1. tetragonal Na₅Fe₃F₁₄ (No. 128): r²SCAN+U energy above hull 14 meV/atom, density 3.30 g/cm³ [lab value: Na5Fe3F14 (high-temperature phase): density 3260 kg/m³]
2. rhombohedral Ag₆GeF₁₂ (No. 148): r2SCAN meta-GGA magnetic moment 0.11 μB/atom
3. HfIr5Al4 (P4/mmm): r2SCAN meta-GGA bulk modulus 247 GPa
4. orthorhombic MgGaAl₁₄ (No. 38): r2SCAN meta-GGA volume 16.4 Å³/atom
5. rhombohedral Ag₃RuO₃F₃ (No. 146): r2SCAN meta-GGA log moment slope with log volume -0.02, hydrostatic bulk modulus 70.3 GPa
6. tetragonal Sr₇Sb₃O₂ (No. 139): r²SCAN+rVV10 electrons per atom (filled shells, Sb 5s) 1.8, band centre from the Fermi level (filled shells, Sb 5s) -10.04 eV, electrons per atom (filled shells, Sb 5p) 4.9, band centre from the Fermi level (filled shells, Sb 5p) -3.21 eV, electrons per atom (filled shells, O 2p) 5.4, band centre from the Fermi level (filled shells, O 2p) -5.34 eV
7. half-Heusler HoPtSb: r2SCAN meta-GGA shear modulus 55.1 GPa, Young's modulus 142 GPa, Poisson ratio 0.29, density 11.4 g/cm³, hydrostatic bulk modulus 112 GPa, universal anisotropy index 0.00
8. orthorhombic Mg₆Ga₅Sn (No. 65): r2SCAN meta-GGA (remark: metallic, and in good metals electrons carry most of the heat) bulk over shear modulus 2.39, longitudinal sound speed 4.32 km/s, transverse sound speed 2.24 km/s, mean sound speed 2.50 km/s, Debye temperature 278 K, minimum lattice thermal conductivity 0.68 W/(m K)
9. orthorhombic Y₂NiAs (No. 38): r2SCAN meta-GGA mean Bader basin volume (Y) 16.4 Å³, mean Bader basin volume (Ni) 24.5 Å³, mean Bader basin volume (As) 28.0 Å³
10. trigonal Sr₃FeSn₂O₉ (No. 164): r²SCAN+U field gradient Vzz (Fe) 0.47 ×10²¹ V/m², field gradient's asymmetry (Fe) 0.00, field gradient Vzz (Sn) -1.27 ×10²¹ V/m², field gradient's asymmetry (Sn) 0.00
11. orthorhombic SrAl₂Si₂ (No. 62): r2SCAN meta-GGA mean Bader basin volume (Sr) 19.9 Å³, mean Bader basin volume (Al) 9.0 Å³, mean Bader basin volume (Si) 36.7 Å³
12. Cr2SnGeO8 (C2/m): r²SCAN+U site moments (Cr) 1.80 μB
13. tetragonal Cs₂AgCuF₆ (No. 139): r²SCAN+U electrons per atom (filled shells, F 2p) 5.7, band centre from the valence band top (filled shells, F 2p) -2.93 eV
14. hexagonal YPt₂In (No. 194): r2SCAN meta-GGA mean Bader charge (Y) 1.83 e, mean Bader charge (Pt) -1.23 e, mean Bader charge (In) 0.63 e
15. trigonal Rb₃Pb₂CoF₉ (No. 164): HSE06 hybrid DFT calculated least direct gap 4.86 eV, calculated band gap with spin-orbit coupling 4.22 eV
16. Y2Pt3AgSn4 (P-4m2): r2SCAN meta-GGA volume 22.0 Å³/atom
17. trigonal AsP (No. 164): r²SCAN+rVV10 states at the Fermi level 0.058 per eV per atom
18. hexagonal VPd₆Au₂ (No. 189): r2SCAN meta-GGA bulk modulus 167 GPa
19. monoclinic Ba₂NiIr₃O₁₂ (No. 12): r²SCAN+U states at the Fermi level 0.46 per eV per atom
20. rhombohedral K₂CaZr₃O₈ (No. 160): r2SCAN meta-GGA electron effective mass 2.10 m_e
21. CsPaIrO6 (Imma): r2SCAN meta-GGA field gradient Vzz (Cs) -0.34 ×10²¹ V/m², field gradient's asymmetry (Cs) 0.95, quadrupole coupling size (Cs) 0.028 MHz, highest NQR line (Cs) 0.005 MHz
22. hexagonal BaSrNi₄Sn₂ (No. 187): r2SCAN meta-GGA quadrupole coupling size (Sr) 57.7 MHz, highest NQR line (Sr) 9.61 MHz, field gradient Vzz (Sn) 20.4 ×10²¹ V/m², field gradient's asymmetry (Sn) 0.00
23. monoclinic Cs₂TaCl₄F₂ (No. 12): HSE06 hybrid DFT calculated least direct gap 2.47 eV
24. monoclinic Cs₂Ag₂PbBr₆ (No. 12): HSE06 hybrid DFT calculated band gap 2.94 eV